Calculated properties

the aqueous cleavage of the Si-C bond of SiF3-CH3 (a cluster model of a low-k organosilicate) by OH⁻, 4 further explicit waters, etchant at 1 mol/L, associative path | PBE0-D3(BJ)/SMD//B3LYP-D4 (remark: this method missed its lab check) | ΔG(separated reactants → reactant complex) at 25 °C 36.1 kJ/mol | Gibbs energy change from the separated reactants to the first intermediate (adduct) at 25 °C -35.7 kJ/mol | ΔG(separated reactants → transition state 2) for forming the Si–O bond at 25 °C 12.6 kJ/mol | relative Gibbs energy of the adduct INT2 (25 °C, separated reactants as zero) 9.3 kJ/mol | Gibbs energy of the third transition state relative to the separated reactants (Si-C breaks and H transfer, 25 °C) 99.0 kJ/mol | ΔG of the product complex vs. separated reactants (25 °C) -135.3 kJ/mol
HF2⁻ attack in water that cleaves the Si–O bond of Si(OH)3-OGe(OH)3 (a molecular model of SiGe oxide), 3 further explicit waters, etchant at 1 mol/L, associative path | LC-ωPBE-D3(BJ)/SMD//B3LYP-D4 (remark: this method missed its lab check) | ΔG(separated reactants → reactant complex) at 25 °C 5.3 kJ/mol | ΔG at 25 °C from the separated reactants to the first transition state (Si–F bond formation with hydrogen transfer) 50.7 kJ/mol | Gibbs energy change from the separated reactants to the first intermediate (adduct) at 25 °C 22.9 kJ/mol | ΔG(separated reactants → TS2) at 25 °C (H transfer) 36.8 kJ/mol | relative Gibbs energy of the adduct INT2 (25 °C, separated reactants as zero) 36.0 kJ/mol | TS3 free energy vs. free reactants (Si-O bond rupture, 25 °C) 38.7 kJ/mol
wet-etch step in which aqueous H3PO4 breaks the Si-O bond of SiH2(OSiH3)-OSiH3 (a cluster representing HSQ), 3 further explicit waters, etchant at 1 mol/L, associative path | ωB97M-V/C-PCM//B3LYP-D4 (remark: this method missed its lab check) | ΔG(separated reactants → reactant complex) at 25 °C 30.0 kJ/mol | first transition-state free energy referenced to the reactants at infinite separation (silicon–oxygen bond formation, 25 °C) 76.7 kJ/mol | Gibbs energy change from the separated reactants to the first intermediate (adduct) at 25 °C 71.7 kJ/mol | ΔG(separated reactants → TS2) at 25 °C (H transfer) 77.7 kJ/mol | relative Gibbs energy of the adduct INT2 (25 °C, separated reactants as zero) 61.5 kJ/mol | ΔG of the product complex vs. separated reactants (25 °C) 46.1 kJ/mol
Ge-Ge scission by OH⁻(aq) (Ge model cluster: GeH(GeH3)(OH)-GeH3), 3 further explicit waters, etchant at 1 mol/L, associative path | LC-ωPBE-D3(BJ)/SMD//B3LYP-D4 (remark: this method missed its lab check) | ΔG(separated reactants → reactant complex) at 25 °C 17.6 kJ/mol | ΔG at 25 °C from the separated reactants to the first transition state (Ge–O bond formation with hydrogen transfer) 44.3 kJ/mol | Gibbs energy change from the separated reactants to the first intermediate (adduct) at 25 °C 41.1 kJ/mol | Gibbs free energy of TS2 (Ge–Ge bond cleavage) relative to the separated reactants at 25 °C 89.6 kJ/mol | Gibbs free energy of the second intermediate (bond cleaved, new group on the central atom) relative to the separated reactants at 25 °C 75.9 kJ/mol | free energy of the H-transfer transition state TS3 relative to the isolated reactants at 25 °C 88.2 kJ/mol
rupture of the Si–N linkage of SiF3–NH2 (a molecular model of silicon nitride) by HF and H3O⁺ acting together in water, 3 further explicit waters, etchant at 1 mol/L, its parts already together, associative path | LC-ωPBE-D3(BJ)/SMD//B3LYP-D4 (remark: this method missed its lab check) | ΔG(separated reactants → reactant complex) at 25 °C 40.2 kJ/mol | Gibbs energy change at 25 °C on going from the separated reactants to transition state 1 (Si-F formation accompanied by 2 H transfers) 43.7 kJ/mol | Gibbs energy change from the separated reactants to the first intermediate (adduct) at 25 °C -51.6 kJ/mol | ΔG(separated reactants → transition state 2) for forming the Si–O bond at 25 °C -47.5 kJ/mol | relative Gibbs energy of the adduct INT2 (25 °C, separated reactants as zero) -69.3 kJ/mol | ΔG of TS3 vs. separated reactants (Si-N bond breaking, 2 H transfers, 25 °C) 11.6 kJ/mol
the aqueous cleavage of the Al-O bond of Al(OH)2(H2O)-OSi(OH)3 (a cluster model of a silicate of Al) by OH⁻, 3 further explicit waters, etchant at 1 mol/L | ωB97M-V/SMD//B3LYP-D4 (remark: this method missed its lab check; includes the metal's uptake of water; the metal may hold too few waters; forms with a further bridge, which can be much lower, were left out) | ΔG(separated reactants → reactant complex) at 25 °C -74.2 kJ/mol | ΔG of the product complex vs. separated reactants (25 °C) -56.2 kJ/mol
the aqueous cleavage of the Nb-O bond of NbO(OH)2-ONbO(OH)2 (a cluster model of Nb2O5) by HF2⁻, 3 further explicit waters, etchant at 1 mol/L, a path on which the metal first binds the new group | LC-ωPBE-D3(BJ)/SMD//B3LYP-D4 (remark: this method missed its lab check; includes the metal's uptake of water; the metal may hold too few waters; forms with a further bridge, which can be much lower, were left out) | ΔG(separated reactants → reactant complex) at 25 °C -2.0 kJ/mol | ΔG of the first intermediate (bond unbroken, new non-aqua ligand on the metal) vs. separated reactants at 25 °C -59.6 kJ/mol | ΔG(separated reactants → transition state 2) for forming the Nb–F bond at 25 °C -22.5 kJ/mol | ΔG(IM2) relative to isolated reactants (bond unbroken, new metal-bound group other than H₂O, T = 25 °C) -82.8 kJ/mol | free energy of the H-transfer transition state TS3 relative to the isolated reactants at 25 °C -41.9 kJ/mol | ΔG of INT3 vs. separated reactants (bond intact, new ligand other than H2O on the metal, 25 °C) -59.7 kJ/mol
the aqueous cleavage of the Al-O bond of Al(OH)2(H2O)-OSi(OH)3 (a cluster model of a silicate of Al) by oxalic acid, 3 further explicit waters, etchant at 1 mol/L, a path on which the metal first binds the new group | ωB97M-V/SMD//B3LYP-D4 (remark: this method missed its lab check; includes the metal's uptake of water; the metal may hold too few waters; forms with a further bridge, which can be much lower, were left out) | ΔG(separated reactants → reactant complex) at 25 °C -17.1 kJ/mol | first transition-state free energy referenced to the reactants at infinite separation (aluminum–oxygen bond formation, 25 °C) 8.1 kJ/mol | ΔG of the first intermediate (bond unbroken, new non-aqua ligand on the metal) vs. separated reactants at 25 °C -48.1 kJ/mol | ΔG(separated reactants → transition state 2) for forming the Al–O bond at 25 °C -21.2 kJ/mol | ΔG(IM2) relative to isolated reactants (bond unbroken, new metal-bound group other than H₂O, T = 25 °C) -94.5 kJ/mol | free energy of the H-transfer transition state TS3 relative to the isolated reactants at 25 °C -49.5 kJ/mol
acid hydrolysis of the Sn–N bond by aqueous H3O⁺ in the Sn(OH)3-NHSn(OH)3 cluster model of an oxidized tin nitride surface, 3 further explicit waters, etchant at 1 mol/L, hydrolysis | ωB97M-V/SMD//B3LYP-D4 (remark: this method missed its lab check; includes the metal's uptake of water; the metal may hold too few waters; forms with a further bridge, which can be much lower, were left out) | ΔG(separated reactants → reactant complex) at 25 °C -97.6 kJ/mol | ΔG of the product complex vs. separated reactants (25 °C) -95.6 kJ/mol
Ga–As bond oxidation in Ga(OH)2(H2O)-AsH2 (GaAs model cluster) by aqueous HO2⁻, 3 further explicit waters, etchant at 1 mol/L, multistep oxidation | LC-ωPBE-D3(BJ)/SMD//B3LYP-D4 (remark: this method missed its lab check; includes the metal's uptake of water; the metal may hold too few waters) | ΔG(separated reactants → reactant complex) at 25 °C -37.9 kJ/mol | Gibbs energy of the first transition state relative to the separated reactants (As-O forms, O-O breaks and 2 H transfers, 25 °C) 78.8 kJ/mol | Gibbs energy of the first intermediate relative to the separated reactants (with the bond whole and no new group other than water on the metal after the oxidant has split, 25 °C) -302.3 kJ/mol | ΔG(separated reactants → transition state 2) for forming the Ga–O bond at 25 °C -270.8 kJ/mol | Gibbs energy of the second intermediate relative to the separated reactants (with the bond whole and a new group other than water on the metal after the oxidant has split, 25 °C) -278.1 kJ/mol | ΔG of TS3 vs. separated reactants (Ga-As bond breaking, 2 H transfers, 25 °C) -264.2 kJ/mol
aqueous cleavage of the Si-H bond of Si-H on the dimer of a nine-atom cage cut from Si(100) and capped with H (a cluster model of silicon) by water, 3 further explicit waters, in pure water, associative path | ωB97M-V/C-PCM//B3LYP-D4 (remark: this method missed its lab check) | ΔG(separated reactants → reactant complex) at 25 °C 27.1 kJ/mol | relative Gibbs energy of the intermediate adduct (25 °C, separated reactants taken as zero) 129.9 kJ/mol | G(TS2) − G(separated reactants) for Si–H cleavage with 2 H transfers at 25 °C 149.7 kJ/mol | ΔG of the product complex vs. separated reactants (25 °C) -20.8 kJ/mol
Si–Si bond cleavage in the silicon cluster model SiH(SiH3)2-SiH3 by OH⁻ in the presence of N(CH3)4⁺ in aqueous solution, 3 further explicit waters, etchant at 1 mol/L, its parts already together, associative path | r2SCAN-D4/SMD//B3LYP-D4 (remark: this method missed its lab check) | ΔG(separated reactants → reactant complex) at 25 °C 29.6 kJ/mol | first transition-state free energy referenced to the reactants at infinite separation (silicon–oxygen bond formation, 25 °C) 50.2 kJ/mol | Gibbs energy change from the separated reactants to the first intermediate (adduct) at 25 °C 35.0 kJ/mol | Gibbs free energy of TS2 (Si–Si bond cleavage) relative to the separated reactants at 25 °C 61.6 kJ/mol | Gibbs free energy of the second intermediate (bond cleaved, new group on the central atom) relative to the separated reactants at 25 °C 45.8 kJ/mol | ΔG of the product complex vs. separated reactants (25 °C) -51.9 kJ/mol
Si-Ge bond breaking by H2O in the water-solvated Si(GeH3)3-GeH3 cluster model of SiGe, 3 further explicit waters, in pure water, direct path with no adduct | r2SCAN-D4/SMD//B3LYP-D4 (remark: this method missed its lab check) | ΔG(separated reactants → reactant complex) at 25 °C 20.2 kJ/mol | intermediate free energy referenced to the free reactants (bond broken, entering group bonded to the centre, 25 °C) 105.4 kJ/mol | ΔG(TS2, 2 H transfers) vs. separated reactants at 25 °C 96.6 kJ/mol | ΔG of the product complex vs. separated reactants (25 °C) -8.5 kJ/mol
Si-N acid hydrolysis in SiH(NH2)2-NHSiH3 (cluster model of H-rich nitride or polysilazane, etchant: H3O⁺, solvent: water), 3 further explicit waters, etchant at 1 mol/L, associative path | DLPNO-CCSD(T)/CBS//B3LYP-D4 plus ωB97M-V/SMD solvation (remark: this method missed its lab check) | ΔG(separated reactants → reactant complex) at 25 °C -12.4 kJ/mol | first transition-state free energy referenced to the reactants at infinite separation (silicon–oxygen bond formation, 25 °C) 1.6 kJ/mol | Gibbs energy change from the separated reactants to the first intermediate (adduct) at 25 °C -23.2 kJ/mol | relative Gibbs energy of the adduct INT2 (25 °C, separated reactants as zero) 8.2 kJ/mol | free energy of adduct intermediate IM3 with respect to the isolated reactants at 25 °C -71.3 kJ/mol | free energy of the fourth transition state (forming the Si–O bond) with respect to the isolated reactants at 25 °C -27.7 kJ/mol
the aqueous cleavage of the Si-O bond of Si(CH3)3-OSiH3 (a cluster model of a low-k organosilicate) by water (helped by H3PO4), 3 further explicit waters, etchant at 1 mol/L, direct path with no adduct | LC-ωPBE-D3(BJ)/SMD//B3LYP-D4 (remark: this method missed its lab check) | ΔG(separated reactants → reactant complex) at 25 °C 17.2 kJ/mol | free-energy barrier from the separated reactants for forming one Si–O bond and cleaving another Si–O bond with 2 hydrogen transfers at 25 °C 100.4 kJ/mol | ΔG of the product complex vs. separated reactants (25 °C) 29.4 kJ/mol
Ga-As bond breaking by H3PO4(aq) in GaAs modeled as a Ga(OH)2(H2O)-AsH2 cluster, 2 further explicit waters, etchant at 1 mol/L, a path on which the metal first binds the new group | r2SCAN-D4/SMD//B3LYP-D4 (remark: this method missed its lab check; includes the metal's uptake of water; the metal may hold too few waters) | ΔG(separated reactants → reactant complex) at 25 °C -34.3 kJ/mol | first transition-state free energy referenced to the reactants at infinite separation (gallium–oxygen bond formation, 25 °C) 3.2 kJ/mol | ΔG of the first intermediate (bond unbroken, new non-aqua ligand on the metal) vs. separated reactants at 25 °C -41.4 kJ/mol | ΔG(TS2, 2 H transfers) vs. separated reactants at 25 °C 13.5 kJ/mol | ΔG(IM2) relative to isolated reactants (bond unbroken, new metal-bound group other than H₂O, T = 25 °C) -19.8 kJ/mol | ΔG of the product complex vs. separated reactants (25 °C) -19.7 kJ/mol
the aqueous cleavage of the Sn-O bond of Sn(OH)3-OSn(OH)3 (a cluster model of SnO2) by H2O2 (keeping its O-O bond), 3 further explicit waters, etchant at 1 mol/L, a path on which the metal first binds the new group | PBE0-D3(BJ)/SMD//B3LYP-D4 (remark: this method missed its lab check; includes the metal's uptake of water; the metal may hold too few waters; forms with a further bridge, which can be much lower, were left out) | ΔG(separated reactants → reactant complex) at 25 °C -63.5 kJ/mol | first transition-state free energy referenced to the reactants at infinite separation (tin–oxygen bond formation, 25 °C) -28.8 kJ/mol | ΔG of the first intermediate (bond unbroken, new non-aqua ligand on the metal) vs. separated reactants at 25 °C -57.7 kJ/mol | ΔG(separated reactants → TS2) at 25 °C (H transfer) -41.1 kJ/mol | ΔG(IM2) relative to isolated reactants (bond unbroken, new metal-bound group other than H₂O, T = 25 °C) -55.8 kJ/mol | TS3 free energy vs. free reactants (Sn-O bond rupture, 25 °C) -17.2 kJ/mol
Si–H bond-breaking reaction of the model silicon cluster SiH(SiH3)2-H with OH⁻ in water, 6 further explicit waters, etchant at 1 mol/L, associative path | ωB97M-V/C-PCM//B3LYP-D4 (remark: this method missed its lab check) | ΔG(separated reactants → reactant complex) at 25 °C 34.8 kJ/mol | first transition-state free energy referenced to the reactants at infinite separation (silicon–oxygen bond formation, 25 °C) 48.6 kJ/mol | relative Gibbs energy of the intermediate adduct (25 °C, separated reactants taken as zero) 33.0 kJ/mol | free energy of the second transition state (Si–H bond breaking and hydrogen transfer) with respect to the isolated reactants at 25 °C 73.7 kJ/mol | ΔG of the product complex vs. separated reactants (25 °C) -54.1 kJ/mol
rupture of the Si–N linkage of Si(OH)3–NHSiH3 (a molecular model of silicon nitride) by HF and H3O⁺ acting together in water, 3 further explicit waters, etchant at 1 mol/L, its parts already together, associative path | DLPNO-CCSD(T)/CBS//B3LYP-D4 plus ωB97M-V/SMD solvation (remark: this method missed its lab check) | ΔG(separated reactants → reactant complex) at 25 °C 14.7 kJ/mol | ΔG at 25 °C from the separated reactants to the first transition state (Si–F bond formation with hydrogen transfer) 32.3 kJ/mol | relative Gibbs energy of the intermediate adduct (25 °C, separated reactants taken as zero) -19.6 kJ/mol | Gibbs energy at 25 °C of the second transition state, where the silicon–nitrogen bond breaks, referenced to infinitely separated reactants -5.4 kJ/mol | ΔG of the product complex vs. separated reactants (25 °C) -68.8 kJ/mol
cleavage of the Si–H bond in the SiGe cluster model SiH(GeH3)F-H by aqueous F⁻, 3 further explicit waters, etchant at 1 mol/L, associative path | DLPNO-CCSD(T)/CBS//B3LYP-D4 plus ωB97M-V/SMD solvation (remark: this method missed its lab check) | ΔG(separated reactants → reactant complex) at 25 °C 41.8 kJ/mol | relative Gibbs energy of the intermediate adduct (25 °C, separated reactants taken as zero) 6.1 kJ/mol | Gibbs energy of the second transition state relative to the separated reactants (Si-O forms, Si-H breaks and 2 H transfers, 25 °C) 103.2 kJ/mol | ΔG of the product complex vs. separated reactants (25 °C) -80.0 kJ/mol
Si–N bond scission by N(CH3)4⁺/OH⁻ in water for the Si(NH2)2F-NHSiH3 cluster model of silicon nitride, 3 further explicit waters, etchant at 1 mol/L, its parts already together, associative path | PBE0-D3(BJ)/SMD//B3LYP-D4 (remark: this method missed its lab check) | ΔG(separated reactants → reactant complex) at 25 °C 21.6 kJ/mol | ΔG at 25 °C from the separated reactants to the first transition state (Si–O bond formation with hydrogen transfer) 46.0 kJ/mol | Gibbs energy change from the separated reactants to the first intermediate (adduct) at 25 °C -9.3 kJ/mol | ΔG(separated reactants → TS2) at 25 °C (H transfer) 26.9 kJ/mol | relative Gibbs energy of the adduct INT2 (25 °C, separated reactants as zero) 30.5 kJ/mol | ΔG of the product complex vs. separated reactants (25 °C) -32.5 kJ/mol
aqueous Ge-Si scission with HF2⁻ as the etching species (GeH3-SiH3 cluster for SiGe), 3 further explicit waters, etchant at 1 mol/L, direct path with no adduct | ωB97M-V/C-PCM//B3LYP-D4 (remark: this method missed its lab check) | ΔG(separated reactants → reactant complex) at 25 °C 36.3 kJ/mol | Gibbs free energy of the transition state (Ge–F formation, Ge–Si cleavage and H transfer) relative to the separated reactants at 25 °C 166.7 kJ/mol | ΔG of the product complex vs. separated reactants (25 °C) 17.9 kJ/mol
Ti-O bond breaking by HBr(aq) in TiO2 modeled as a Ti(OH)3-OTi(OH)3 cluster, 3 further explicit waters, etchant at 1 mol/L, its parts already together, a path on which the metal first binds the new group | ωB97M-V/SMD//B3LYP-D4 (remark: this method missed its lab check; includes the metal's uptake of water; the metal may hold too few waters; forms with a further bridge, which can be much lower, were left out) | ΔG(separated reactants → reactant complex) at 25 °C -21.1 kJ/mol | ΔG at 25 °C from the separated reactants to the first transition state (Ti–Br bond formation with hydrogen transfer) 33.8 kJ/mol | G_rel of the intermediate after coordination of a new non-water ligand to the metal and before bond cleavage (25 °C, reference: separated reactants) 7.5 kJ/mol | Gibbs energy at 25 °C of the second transition state, where the titanium–oxygen bond breaks, referenced to infinitely separated reactants 27.5 kJ/mol | ΔG of the product complex vs. separated reactants (25 °C) 21.0 kJ/mol
reaction of aqueous HF with SiH(GeH3)F-H (a cluster model of SiGe) that breaks the Si-H bond, 3 further explicit waters, etchant at 1 mol/L, associative path | r2SCAN-D4/SMD//B3LYP-D4 (remark: this method missed its lab check) | ΔG(separated reactants → reactant complex) at 25 °C 29.0 kJ/mol | first transition-state free energy referenced to the reactants at infinite separation (silicon–fluorine bond formation, 25 °C) 28.0 kJ/mol | relative Gibbs energy of the intermediate adduct (25 °C, separated reactants taken as zero) 25.2 kJ/mol | free energy of the second transition state (Si–H bond breaking and hydrogen transfer) with respect to the isolated reactants at 25 °C 45.0 kJ/mol | ΔG of the product complex vs. separated reactants (25 °C) -66.4 kJ/mol